Crystal	Symmetry	Theory	Bulk modulus K [GPa]
Na4Ba3P4	Immm	r2SCAN+rVV10	38